Relaxed structures from a DFT study of Mn on Ga's site next to Si on Ga's site in GaN (P63mc)

They can include metastable forms and reference structures, such as a clean host or a free molecule. Learned potentials proposed many of the starting structures, and made any amorphous part.

A periodic cell (Ga148MnN150Si, charge +2, net moment 3 μB), relaxed in DD-r2SCAN (18.4% exact exchange):
300
Lattice="15.8551 0 0 -7.9275 13.7309 0 0 0 15.4707" pbc="T T T"
Ga 3.169 1.83 -0.001
Ga 6.344 1.819 0.002
Ga 9.513 1.823 0.003
Ga 1.59 4.568 -0.001
Ga 7.926 4.574 0.001
Ga 11.097 4.577 0
Ga -3.167 7.31 0.019
Ga 0.034 7.312 0.007
Ga 3.163 7.322 0.007
Ga 6.342 7.322 0.003
Ga 9.505 7.323 0.004
Ga -4.804 10.093 0.015
Si 1.621 10.07 -0.001
Ga 4.76 10.089 0.008
Ga 7.91 10.073 -0.001
Ga -6.362 12.827 0.001
Ga -3.216 12.818 0.014
Ga 0.023 12.781 0.018
Ga 3.195 12.805 0.008
Ga 6.346 12.825 0
N -1.598 10.065 1.837
N 1.598 10.071 1.778
N -0.003 1.836 1.941
N 3.17 1.83 1.941
N 6.343 1.823 1.942
N 9.51 1.826 1.942
N 12.681 1.833 1.94
N -1.586 4.585 1.939
N 1.586 4.578 1.94
N 4.757 4.577 1.94
N 7.927 4.574 1.943
N 11.096 4.578 1.942
N -3.173 7.324 1.946
N 0.005 7.323 1.936
N 3.17 7.325 1.939
N 6.341 7.324 1.944
N 9.51 7.324 1.945
N -4.773 10.076 1.947
N 4.756 10.074 1.941
N 7.92 10.072 1.942
N -6.348 12.819 1.943
N -3.181 12.815 1.943
N 0.001 12.802 1.94
N 3.171 12.813 1.94
N 6.339 12.82 1.942
Ga 0.023 9.141 2.531
Ga 1.58 0.921 2.581
Ga 4.751 0.924 2.584
Ga 7.928 0.922 2.583
Ga 11.1 0.922 2.581
Ga 14.269 0.92 2.58
Ga -0.001 3.663 2.579
Ga 3.172 3.661 2.58
Ga 6.342 3.66 2.579
Ga 9.511 3.661 2.58
Ga 12.683 3.663 2.578
Ga -1.587 6.404 2.584
Ga 1.594 6.396 2.584
Ga 4.763 6.403 2.58
Ga 7.925 6.404 2.582
Ga 11.087 6.402 2.584
Ga -3.215 9.143 2.571
Ga 3.191 9.146 2.562
Ga 6.344 9.151 2.583
Ga 9.495 9.151 2.586
Ga -4.775 11.907 2.591
Ga -1.6 11.93 2.571
Ga 1.596 11.908 2.565
Ga 4.765 11.906 2.586
Ga 7.922 11.903 2.582
N 1.584 0.917 4.523
N 4.756 0.912 4.523
N 7.927 0.908 4.52
N 11.096 0.913 4.521
N 14.268 0.917 4.522
N -0.001 3.666 4.521
N 3.17 3.662 4.521
N 6.341 3.658 4.521
N 9.512 3.659 4.522
N 12.684 3.664 4.521
N -1.585 6.413 4.519
N 1.585 6.411 4.518
N 4.755 6.409 4.52
N 7.926 6.407 4.523
N 11.098 6.41 4.523
N -3.166 9.16 4.502
N 0.001 9.169 4.464
N 3.159 9.16 4.495
N 6.338 9.154 4.522
N 9.511 9.154 4.525
N -4.759 11.901 4.526
N -1.588 11.891 4.499
N 1.585 11.888 4.495
N 4.755 11.901 4.521
N 7.925 11.9 4.524
Ga 0 7.326 5.144
Ga 0.001 12.811 5.148
Ga -0.002 1.833 5.157
Ga 3.169 1.832 5.159
Ga 6.341 1.83 5.16
Ga 9.513 1.83 5.16
Ga 12.684 1.833 5.158
Ga -1.586 4.577 5.159
Ga 1.585 4.575 5.159
Ga 4.756 4.576 5.158
Ga 7.926 4.575 5.158
Ga 11.097 4.576 5.159
Ga -3.173 7.322 5.156
Ga 3.171 7.323 5.152
Ga 6.342 7.322 5.159
Ga 9.51 7.322 5.162
Ga -4.762 10.071 5.159
Ga -1.586 10.069 5.15
Ga 1.585 10.07 5.154
Ga 4.755 10.071 5.153
Ga 7.924 10.071 5.161
Ga -6.348 12.819 5.161
Ga -3.176 12.816 5.159
Ga 3.172 12.816 5.153
Ga 6.342 12.819 5.16
N -0.001 1.833 7.101
N 3.172 1.83 7.102
N 6.343 1.828 7.103
N 9.511 1.828 7.103
N 12.682 1.832 7.102
N -1.586 4.581 7.102
N 1.585 4.58 7.102
N 4.757 4.577 7.101
N 7.927 4.576 7.102
N 11.098 4.578 7.103
N -3.17 7.327 7.099
N 0 7.33 7.088
N 3.171 7.326 7.094
N 6.341 7.323 7.103
N 9.513 7.323 7.104
N -4.754 10.068 7.101
N -1.583 10.068 7.091
N 1.583 10.068 7.092
N 4.753 10.069 7.095
N 7.926 10.069 7.104
N -6.342 12.816 7.104
N -3.167 12.811 7.102
N -0.001 12.81 7.092
N 3.167 12.813 7.096
N 6.339 12.816 7.103
Ga 1.584 0.917 7.735
Ga 4.756 0.915 7.735
Ga 7.927 0.913 7.734
Ga 11.098 0.915 7.735
Ga 14.269 0.918 7.734
Ga -0.001 3.663 7.734
Ga 3.172 3.662 7.734
Ga 6.342 3.661 7.735
Ga 9.512 3.661 7.735
Ga 12.683 3.663 7.735
Ga -1.585 6.411 7.732
Ga 1.586 6.41 7.731
Ga 4.756 6.407 7.734
Ga 7.927 6.406 7.735
Ga 11.098 6.408 7.735
Ga -3.172 9.154 7.736
Ga 0 9.152 7.732
Ga 3.174 9.152 7.73
Ga 6.34 9.154 7.734
Ga 9.511 9.153 7.736
Ga -4.758 11.9 7.735
Ga -1.584 11.898 7.736
Ga 1.585 11.901 7.73
Ga 4.755 11.9 7.734
Ga 7.926 11.901 7.735
N 1.585 0.917 9.68
N 4.757 0.911 9.683
N 7.928 0.907 9.686
N 11.098 0.912 9.683
N 14.268 0.917 9.68
N -0.001 3.665 9.68
N 3.172 3.661 9.68
N 6.342 3.658 9.681
N 9.513 3.66 9.681
N 12.684 3.664 9.682
N -1.583 6.414 9.685
N 1.586 6.412 9.683
N 4.755 6.408 9.682
N 7.928 6.407 9.68
N 11.102 6.41 9.684
N -3.168 9.157 9.688
N 0.002 9.153 9.68
N 3.173 9.153 9.676
N 6.34 9.155 9.682
N 9.514 9.155 9.683
N -4.756 11.899 9.684
N -1.582 11.894 9.691
N 1.585 11.9 9.68
N 4.754 11.899 9.683
N 7.926 11.9 9.681
Ga -0.001 1.833 10.31
Ga 3.17 1.83 10.31
Ga 6.342 1.83 10.311
Ga 9.514 1.831 10.311
Ga 12.684 1.832 10.311
Ga -1.585 4.578 10.31
Ga 1.587 4.575 10.307
Ga 4.758 4.576 10.311
Ga 7.927 4.576 10.311
Ga 11.098 4.577 10.312
Ga -3.172 7.323 10.313
Ga 0.004 7.322 10.313
Ga 3.174 7.324 10.312
Ga 6.343 7.322 10.31
Ga 9.511 7.322 10.311
Ga -4.76 10.07 10.312
Ga -1.58 10.062 10.308
Ga 1.592 10.069 10.29
Ga 4.757 10.069 10.312
Ga 7.926 10.071 10.31
Ga -6.346 12.818 10.309
Ga -3.173 12.815 10.31
Ga 0.004 12.813 10.315
Ga 3.172 12.816 10.313
Ga 6.342 12.818 10.308
N 1.595 10.069 12.241
N -0.001 1.835 12.257
N 3.174 1.827 12.258
N 6.345 1.823 12.262
N 9.511 1.826 12.261
N 12.681 1.832 12.26
N -1.585 4.586 12.261
N 1.588 4.578 12.256
N 4.758 4.578 12.26
N 7.928 4.575 12.258
N 11.098 4.58 12.26
N -3.17 7.334 12.274
N 0.008 7.334 12.277
N 3.173 7.335 12.272
N 6.343 7.323 12.258
N 9.513 7.324 12.259
N -4.753 10.069 12.27
N -1.567 10.054 12.283
N 4.749 10.068 12.271
N 7.925 10.07 12.259
N -6.344 12.817 12.257
N -3.166 12.806 12.27
N 0.006 12.797 12.288
N 3.164 12.809 12.272
N 6.34 12.818 12.256
Ga 1.582 0.919 12.888
Ga 4.757 0.916 12.887
Ga 7.929 0.913 12.888
Ga 11.098 0.917 12.888
Ga 14.269 0.919 12.888
Ga 0.001 3.663 12.887
Ga 3.174 3.659 12.886
Ga 6.344 3.66 12.888
Ga 9.512 3.661 12.887
Ga 12.684 3.664 12.888
Ga -1.583 6.411 12.889
Ga 1.595 6.399 12.885
Ga 4.762 6.407 12.887
Ga 7.927 6.405 12.888
Ga 11.094 6.408 12.888
Ga -3.174 9.16 12.874
Ga 0.038 9.157 12.877
Ga 3.167 9.161 12.882
Ga 6.343 9.15 12.887
Ga 9.505 9.151 12.888
Ga -4.769 11.904 12.89
Ga -1.59 11.888 12.86
Ga 1.597 11.879 12.882
Ga 4.764 11.904 12.886
Ga 7.924 11.902 12.887
N 1.582 0.921 14.834
N 4.763 0.898 14.836
N 7.931 0.862 14.839
N 11.086 0.892 14.837
N 14.266 0.92 14.834
N -0.001 3.672 14.833
N 3.175 3.66 14.833
N 6.343 3.65 14.836
N 9.512 3.653 14.836
N 12.685 3.669 14.835
N -1.568 6.447 14.839
N 1.594 6.409 14.832
N 4.745 6.426 14.836
N 7.925 6.406 14.836
N 11.107 6.425 14.838
N 6.316 9.153 14.835
N 9.501 9.154 14.836
N -4.773 11.904 14.836
N 4.759 11.901 14.833
N 7.92 11.9 14.834
N -3.153 9.218 14.883
N 0.173 9.245 14.896
N 3.06 9.232 14.886
N 1.598 11.743 14.886
N -1.604 11.827 14.87
Mn -1.577 10.06 15.445
Ga -0.004 1.838 15.469
Ga 12.681 1.832 15.468
Ga -1.582 4.584 15.469
Ga 4.757 4.578 15.468

A periodic cell (Ga148MnN150Si, charge +1, net moment 4 μB), relaxed in DD-r2SCAN (18.4% exact exchange):
300
Lattice="15.8551 0 0 -7.9275 13.7309 0 0 0 15.4707" pbc="T T T"
Ga 0.013 1.791 0.013
Ga 3.173 1.826 0.001
Ga 6.341 1.831 -0.001
Ga 1.594 4.569 0.013
Ga 4.758 4.576 0
Ga -0.003 7.335 0.013
Ga 3.165 7.32 0.003
Ga 6.335 7.322 0
Ga -3.2 7.355 0.013
Ga -4.766 10.077 0.001
Ga -1.589 10.074 0.001
Ga 1.585 10.072 0
Ga 4.752 10.064 0
Ga -6.341 12.804 0.001
Ga -3.172 12.816 -0.001
Ga -0.001 12.816 -0.001
N 0.007 1.825 1.949
N 3.174 1.83 1.946
N 6.346 1.832 1.942
N 9.518 1.834 1.936
N 12.694 1.852 1.903
N -1.541 4.603 1.911
N 4.764 4.577 1.944
N 7.936 4.578 1.94
N 11.122 4.576 1.903
N -3.173 7.333 1.949
N 3.172 7.324 1.946
N 6.343 7.323 1.943
N 9.515 7.322 1.94
N -4.759 10.071 1.945
N -1.585 10.073 1.946
N 1.589 10.077 1.944
N 4.756 10.071 1.943
N 7.926 10.069 1.942
N -6.342 12.813 1.945
N -3.171 12.816 1.943
N 0.003 12.819 1.942
N 3.176 12.823 1.94
N 6.341 12.818 1.94
N 1.601 4.579 1.951
N 0.009 7.336 1.951
Ga 1.594 0.909 2.585
Ga 4.761 0.915 2.578
Ga 7.931 0.918 2.577
Ga 11.106 0.925 2.564
Ga 14.271 0.917 2.569
Ga 0.027 3.656 2.576
Ga 3.183 3.66 2.583
Ga 6.349 3.662 2.578
Ga 9.525 3.665 2.564
Ga 12.7 3.671 2.555
Ga -1.577 6.434 2.576
Ga 1.59 6.411 2.585
Ga 4.758 6.408 2.579
Ga 7.928 6.409 2.577
Ga 11.101 6.409 2.569
Ga -3.173 9.165 2.585
Ga 0.004 9.167 2.583
Ga 3.171 9.156 2.579
Ga 6.341 9.154 2.578
Ga 9.512 9.155 2.578
Ga -4.756 11.901 2.58
Ga -1.584 11.904 2.578
Ga 1.589 11.907 2.578
Ga 4.757 11.9 2.577
Ga 7.927 11.899 2.578
N 1.587 0.916 4.528
N 4.759 0.917 4.523
N 7.933 0.919 4.521
N 11.106 0.922 4.51
N 14.27 0.918 4.514
N 0.004 3.662 4.518
N 3.175 3.662 4.527
N 6.347 3.663 4.522
N 9.522 3.665 4.51
N 12.697 3.67 4.499
N -1.583 6.412 4.518
N 1.586 6.408 4.528
N 4.757 6.408 4.524
N 7.929 6.408 4.522
N 11.101 6.407 4.514
N -3.17 9.156 4.528
N 0.002 9.158 4.527
N 3.171 9.155 4.524
N 6.342 9.154 4.522
N 9.513 9.154 4.523
N -4.756 11.901 4.524
N -1.583 11.903 4.523
N 1.589 11.904 4.522
N 4.757 11.902 4.522
N 7.927 11.901 4.523
Ga 9.518 1.834 5.149
Ga 12.689 1.835 5.145
Ga 11.104 4.58 5.145
Ga 0.001 1.831 5.156
Ga 3.175 1.831 5.159
Ga 6.345 1.832 5.155
Ga -1.576 4.583 5.151
Ga 1.59 4.578 5.16
Ga 4.76 4.578 5.159
Ga 7.933 4.577 5.152
Ga -3.171 7.325 5.156
Ga 0.003 7.328 5.16
Ga 3.172 7.325 5.159
Ga 6.342 7.324 5.155
Ga 9.514 7.323 5.154
Ga -4.758 10.071 5.158
Ga -1.584 10.073 5.159
Ga 1.588 10.073 5.159
Ga 4.757 10.07 5.155
Ga 7.927 10.069 5.156
Ga -6.342 12.814 5.158
Ga -3.17 12.817 5.156
Ga 0.002 12.818 5.155
Ga 3.174 12.821 5.152
Ga 6.342 12.817 5.154
N -0.003 1.833 7.105
N 3.171 1.832 7.104
N 6.342 1.831 7.101
N 9.516 1.833 7.099
N 12.685 1.833 7.092
N -1.583 4.579 7.097
N 1.582 4.576 7.108
N 4.756 4.576 7.104
N 7.931 4.575 7.1
N 11.101 4.577 7.092
N -3.171 7.32 7.105
N -0.003 7.322 7.108
N 3.168 7.322 7.105
N 6.341 7.322 7.101
N 9.515 7.321 7.101
N -4.758 10.069 7.102
N -1.585 10.069 7.104
N 1.584 10.07 7.104
N 4.755 10.07 7.101
N 7.926 10.069 7.101
N -6.344 12.815 7.102
N -3.171 12.816 7.101
N 0 12.816 7.101
N 3.171 12.82 7.1
N 6.341 12.819 7.101
Ga 1.586 0.914 7.733
Ga 4.757 0.915 7.734
Ga 7.927 0.916 7.729
Ga 11.1 0.918 7.73
Ga 14.268 0.916 7.732
Ga -0.002 3.663 7.739
Ga 3.17 3.661 7.738
Ga 6.342 3.662 7.733
Ga 9.515 3.663 7.73
Ga 12.686 3.663 7.713
Ga -1.586 6.406 7.739
Ga 1.584 6.408 7.739
Ga 4.755 6.408 7.735
Ga 7.926 6.408 7.73
Ga 11.098 6.406 7.732
Ga -3.172 9.156 7.733
Ga -0.001 9.154 7.738
Ga 3.17 9.154 7.735
Ga 6.34 9.153 7.733
Ga 9.511 9.154 7.733
Ga -4.757 11.9 7.733
Ga -1.586 11.901 7.734
Ga 1.585 11.901 7.733
Ga 4.755 11.899 7.73
Ga 7.926 11.899 7.733
N 1.581 0.915 9.679
N 4.754 0.915 9.68
N 7.927 0.916 9.676
N 11.104 0.921 9.687
N 14.259 0.921 9.689
N -0.016 3.664 9.698
N 3.162 3.662 9.686
N 6.342 3.662 9.68
N 9.521 3.664 9.687
N 12.683 3.661 9.659
N -1.592 6.393 9.698
N 1.578 6.404 9.688
N 4.752 6.407 9.681
N 7.924 6.407 9.677
N 11.097 6.397 9.689
N -0.004 9.147 9.686
N 9.51 9.15 9.68
N -3.174 9.151 9.679
N 3.167 9.151 9.681
N 6.338 9.152 9.679
N -4.759 11.899 9.679
N -1.587 11.899 9.68
N 1.585 11.9 9.68
N 4.753 11.899 9.677
N 7.922 11.901 9.68
Ga 0 1.826 10.31
Ga 3.169 1.829 10.313
Ga 6.34 1.83 10.31
Ga 9.508 1.828 10.305
Ga 12.682 1.846 10.296
Ga -1.606 4.566 10.311
Ga 1.578 4.576 10.32
Ga 4.753 4.576 10.313
Ga 7.926 4.578 10.308
Ga 11.11 4.568 10.296
Ga -3.176 7.327 10.31
Ga -0.006 7.318 10.32
Ga 3.166 7.321 10.315
Ga 6.337 7.322 10.31
Ga 9.507 7.32 10.308
Ga -4.76 10.069 10.31
Ga -1.588 10.069 10.313
Ga 1.583 10.067 10.313
Ga 4.753 10.066 10.31
Ga 7.923 10.067 10.31
Ga -6.345 12.813 10.31
Ga -3.173 12.815 10.312
Ga -0.002 12.815 10.31
Ga 3.171 12.814 10.308
Ga 6.336 12.813 10.308
N -0.006 1.824 12.257
N 3.165 1.83 12.258
N 6.341 1.831 12.255
N 9.511 1.83 12.251
N 12.679 1.975 12.287
N -1.729 4.494 12.319
N 11.22 4.502 12.287
N 1.544 4.567 12.273
N 4.75 4.574 12.259
N 7.95 4.574 12.255
N -3.18 7.322 12.257
N -0.03 7.293 12.273
N 3.157 7.315 12.262
N 6.339 7.319 12.257
N 9.522 7.299 12.256
N -4.763 10.066 12.255
N -1.59 10.066 12.258
N 1.579 10.066 12.259
N 4.75 10.069 12.257
N 7.923 10.067 12.256
N -6.348 12.812 12.255
N -3.174 12.814 12.257
N 0 12.815 12.255
N 3.179 12.837 12.255
N 6.325 12.836 12.256
Ga 1.589 0.906 12.893
Ga 4.755 0.915 12.891
Ga 7.92 0.912 12.889
Ga 11.085 0.928 12.894
Ga 14.273 0.926 12.895
Ga -0.02 3.63 12.914
Ga 9.517 3.644 12.894
Si 12.659 3.648 12.878
Ga 3.161 3.658 12.894
Ga 6.344 3.66 12.889
Ga -1.624 6.407 12.914
Ga 1.574 6.401 12.904
Ga 4.75 6.406 12.893
Ga 7.923 6.405 12.892
Ga 11.109 6.406 12.895
Ga -0.009 9.148 12.894
Ga 3.165 9.15 12.893
Ga 9.511 9.148 12.889
Ga -3.178 9.162 12.893
Ga 6.336 9.151 12.891
Ga -4.76 11.898 12.89
Ga -1.587 11.899 12.891
Ga 1.585 11.903 12.889
Ga 4.752 11.898 12.892
Ga 7.921 11.902 12.889
N 12.631 3.631 14.624
N 1.594 0.898 14.835
N 4.758 0.915 14.835
N 7.928 0.916 14.832
N 11.096 0.912 14.827
N 14.267 0.909 14.828
N 3.172 3.658 14.837
N 6.343 3.661 14.832
N 9.508 3.661 14.827
N 1.571 6.4 14.845
N 4.75 6.406 14.837
N 7.921 6.407 14.834
N 11.092 6.41 14.828
N 3.165 9.15 14.837
N -3.182 9.171 14.835
N -0.003 9.158 14.837
N 6.337 9.151 14.834
N 9.509 9.152 14.833
N -4.757 11.9 14.833
N -1.585 11.902 14.835
N 1.585 11.902 14.832
N 4.752 11.896 14.834
N 7.923 11.898 14.833
N 0.021 3.607 14.863
N -1.623 6.454 14.863
Ga 12.683 1.827 15.431
Mn -1.563 4.591 15.445
Ga 11.094 4.579 15.431
Ga 9.508 1.829 15.468
Ga 7.922 4.579 15.469
Ga 9.501 7.325 15.469
Ga 7.922 10.066 15.468
Ga 3.169 12.81 15.469
Ga 6.337 12.805 15.469

A periodic cell (Ga148MnN150Si, net moment 5 μB), relaxed in DD-r2SCAN (18.4% exact exchange):
300
Lattice="15.8551 0 0 -7.9275 13.7309 0 0 0 15.4707" pbc="T T T"
Ga 3.178 1.815 -0.001
Ga 6.348 1.832 0.001
Ga 9.506 1.832 0.001
Ga 12.676 1.815 -0.001
Ga 4.754 4.576 -0.001
Ga 11.1 4.576 -0.001
Ga -3.177 7.327 0.001
Ga -0.001 7.327 -0.001
Ga 3.175 7.327 0.001
Ga 6.343 7.323 0.001
Ga 9.511 7.323 0.001
Ga -4.755 10.065 -0.001
Ga -1.587 10.07 -0.001
Ga 1.586 10.07 -0.001
Ga 4.754 10.065 -0.001
Ga 7.927 10.073 0
N 3.174 1.828 1.945
N 6.343 1.832 1.946
N 9.51 1.832 1.946
N 12.679 1.828 1.945
N -1.573 4.572 1.915
N 1.572 4.572 1.915
N 4.752 4.576 1.942
N 7.927 4.577 1.943
N 11.102 4.576 1.942
N -3.171 7.321 1.944
N -0.001 7.323 1.94
N 3.17 7.321 1.944
N 6.341 7.322 1.945
N 9.513 7.321 1.945
N -4.755 10.065 1.945
N -1.586 10.068 1.944
N 1.585 10.068 1.944
N 4.754 10.065 1.945
N 7.927 10.068 1.945
N -6.34 12.813 1.946
N -3.171 12.815 1.943
N -0.001 12.815 1.944
N 3.17 12.815 1.943
N 6.339 12.813 1.946
N -0.001 1.834 2.055
Ga 1.579 0.917 2.585
Ga 4.755 0.915 2.578
Ga 7.927 0.915 2.578
Ga 11.099 0.915 2.578
Ga 14.275 0.917 2.585
Ga -0.001 3.65 2.595
Ga 3.161 3.657 2.566
Ga 6.34 3.661 2.577
Ga 9.514 3.661 2.577
Ga 12.692 3.657 2.566
Ga -1.584 6.401 2.567
Ga 1.583 6.401 2.567
Ga 4.755 6.406 2.577
Ga 7.927 6.407 2.578
Ga 11.099 6.406 2.577
Ga -3.171 9.152 2.578
Ga -0.001 9.154 2.577
Ga 3.17 9.152 2.578
Ga 6.342 9.154 2.577
Ga 9.512 9.154 2.577
Ga -4.759 11.9 2.576
Ga -1.587 11.9 2.576
Ga 1.586 11.9 2.576
Ga 4.758 11.9 2.576
Ga 7.927 11.905 2.575
N 1.596 0.909 4.54
N 4.758 0.916 4.525
N 7.927 0.915 4.524
N 11.096 0.916 4.525
N 14.258 0.909 4.54
N -0.001 3.675 4.543
N 3.167 3.662 4.517
N 6.341 3.663 4.523
N 9.513 3.663 4.523
N 12.686 3.662 4.517
N -1.587 6.407 4.515
N 1.585 6.407 4.515
N 4.755 6.407 4.523
N 7.927 6.407 4.523
N 11.098 6.407 4.523
N -3.171 9.153 4.524
N -0.001 9.152 4.523
N 3.169 9.153 4.524
N 6.341 9.153 4.523
N 9.513 9.153 4.523
N -4.756 11.897 4.524
N -1.586 11.899 4.522
N 1.584 11.899 4.522
N 4.754 11.897 4.524
N 7.927 11.901 4.526
Ga -0.001 1.827 5.139
Ga 3.171 1.831 5.159
Ga 6.342 1.831 5.155
Ga 9.512 1.831 5.155
Ga 12.683 1.831 5.159
Ga -1.589 4.58 5.157
Ga 1.587 4.58 5.157
Ga 4.753 4.576 5.152
Ga 7.927 4.577 5.155
Ga 11.101 4.576 5.152
Ga -3.17 7.322 5.153
Ga -0.001 7.32 5.152
Ga 3.169 7.322 5.153
Ga 6.341 7.323 5.155
Ga 9.512 7.323 5.155
Ga -4.757 10.069 5.155
Ga -1.586 10.069 5.155
Ga 1.585 10.069 5.155
Ga 4.756 10.069 5.155
Ga 7.927 10.07 5.153
Ga -6.341 12.814 5.16
Ga -3.172 12.815 5.154
Ga -0.001 12.815 5.155
Ga 3.171 12.815 5.154
Ga 6.339 12.814 5.16
N -0.001 1.83 7.095
N 3.171 1.834 7.109
N 6.342 1.832 7.101
N 9.512 1.832 7.101
N 12.683 1.834 7.109
N -1.59 4.581 7.103
N 1.589 4.581 7.103
N 4.755 4.577 7.101
N 7.927 4.577 7.102
N 11.099 4.577 7.101
N -3.17 7.323 7.102
N -0.001 7.321 7.103
N 3.168 7.323 7.102
N 6.341 7.323 7.101
N 9.513 7.323 7.101
N -4.757 10.069 7.102
N -1.586 10.069 7.101
N 1.585 10.069 7.101
N 4.755 10.069 7.102
N 7.927 10.068 7.1
N -6.342 12.816 7.109
N -3.171 12.815 7.101
N -0.001 12.816 7.101
N 3.17 12.815 7.101
N 6.341 12.816 7.109
Ga 1.581 0.918 7.734
Ga 4.757 0.915 7.732
Ga 7.927 0.916 7.733
Ga 11.096 0.915 7.732
Ga 14.273 0.918 7.734
Ga -0.001 3.66 7.71
Ga 3.171 3.664 7.736
Ga 6.341 3.662 7.733
Ga 9.513 3.662 7.733
Ga 12.683 3.664 7.736
Ga -1.586 6.408 7.736
Ga 1.585 6.408 7.736
Ga 4.756 6.408 7.732
Ga 7.927 6.408 7.734
Ga 11.097 6.408 7.732
Ga -3.172 9.154 7.734
Ga -0.001 9.155 7.732
Ga 3.171 9.154 7.734
Ga 6.342 9.155 7.733
Ga 9.512 9.155 7.733
Ga -4.757 11.9 7.735
Ga -1.586 11.901 7.734
Ga 1.585 11.901 7.734
Ga 4.755 11.9 7.735
Ga 7.927 11.898 7.733
N 1.575 0.926 9.691
N 4.756 0.916 9.676
N 7.927 0.917 9.678
N 11.097 0.916 9.676
N 14.279 0.926 9.691
N -0.001 3.664 9.655
N 3.163 3.668 9.688
N 6.339 3.664 9.681
N 9.515 3.664 9.681
N 12.691 3.668 9.688
N -1.584 6.401 9.69
N 1.583 6.401 9.69
N 4.756 6.409 9.678
N 7.927 6.409 9.679
N 11.098 6.409 9.678
N -3.171 9.152 9.681
N -0.001 9.154 9.678
N 3.17 9.152 9.681
N 6.342 9.155 9.679
N 9.512 9.155 9.679
N -4.758 11.903 9.68
N -1.587 11.901 9.679
N 1.585 11.901 9.679
N 4.757 11.903 9.68
N 7.927 11.899 9.676
Ga 3.174 1.831 10.307
Ga 6.341 1.831 10.312
Ga 9.512 1.831 10.312
Ga 12.68 1.831 10.307
Ga -0.001 1.855 10.317
Ga -1.571 4.569 10.298
Ga 1.57 4.569 10.298
Ga 4.754 4.58 10.312
Ga 7.927 4.578 10.312
Ga 11.1 4.58 10.312
Ga -3.173 7.322 10.312
Ga -0.001 7.328 10.312
Ga 3.172 7.322 10.312
Ga 6.342 7.325 10.312
Ga 9.512 7.325 10.312
Ga -4.758 10.071 10.313
Ga -1.587 10.071 10.312
Ga 1.586 10.071 10.312
Ga 4.757 10.071 10.313
Ga 7.927 10.071 10.314
Ga -6.347 12.817 10.309
Ga -3.172 12.817 10.314
Ga -0.001 12.817 10.314
Ga 3.171 12.817 10.314
Ga 6.345 12.817 10.309
N 3.177 1.837 12.242
N 12.677 1.837 12.242
N -6.355 12.837 12.247
N 6.354 12.837 12.247
N 6.341 1.834 12.255
N 9.513 1.834 12.255
N -0.001 2.001 12.31
N -1.462 4.511 12.281
N 1.461 4.511 12.281
N 4.729 4.577 12.258
N 7.927 4.578 12.258
N 11.125 4.577 12.258
N -3.157 7.303 12.257
N -0.001 7.323 12.256
N 3.156 7.303 12.257
N 6.338 7.322 12.257
N 9.516 7.322 12.257
N -4.757 10.07 12.257
N -1.587 10.068 12.256
N 1.586 10.068 12.256
N 4.756 10.07 12.257
N 7.927 10.074 12.258
N -3.175 12.818 12.257
N -0.001 12.816 12.258
N 3.174 12.818 12.257
Ga 1.603 0.931 12.91
Ga 4.758 0.917 12.896
Ga 7.927 0.918 12.892
Ga 11.095 0.917 12.896
Ga 14.25 0.931 12.91
Ga 3.157 3.645 12.897
Ga 12.697 3.645 12.897
Si -0.001 3.692 12.886
Ga 6.335 3.662 12.891
Ga 9.519 3.662 12.891
Ga -1.569 6.406 12.901
Ga 1.568 6.406 12.901
Ga 4.754 6.408 12.896
Ga 7.927 6.409 12.892
Ga 11.1 6.408 12.896
Ga -3.17 9.15 12.892
Ga -0.001 9.16 12.893
Ga 3.169 9.15 12.892
Ga 6.342 9.156 12.894
Ga 9.512 9.156 12.894
Ga -4.765 11.908 12.895
Ga -1.589 11.902 12.893
Ga 1.587 11.902 12.893
Ga 4.763 11.908 12.895
Ga 7.927 11.908 12.897
N -0.001 3.8 14.615
N 1.682 0.863 14.799
N 4.78 0.916 14.835
N 7.927 0.916 14.835
N 11.074 0.916 14.835
N 14.172 0.863 14.799
N 3.168 3.661 14.83
N 6.341 3.664 14.834
N 9.513 3.664 14.834
N 12.686 3.661 14.83
N -1.594 6.422 14.833
N 1.592 6.422 14.833
N 4.757 6.408 14.837
N 7.927 6.408 14.835
N 11.097 6.408 14.837
N -3.17 9.15 14.834
N -0.001 9.155 14.835
N 3.169 9.15 14.834
N 6.342 9.151 14.837
N 9.512 9.151 14.837
N -4.748 11.881 14.835
N -1.584 11.898 14.836
N 1.583 11.898 14.836
N 4.746 11.881 14.835
N 7.927 11.898 14.837
Ga -1.581 4.582 15.438
Ga 1.58 4.582 15.438
Mn -0.001 1.849 15.465
Ga 7.927 4.578 15.469
Ga -6.333 12.818 15.466
Ga -3.173 12.815 15.467
Ga -0.001 12.816 15.469
Ga 3.172 12.815 15.467
Ga 6.332 12.818 15.466
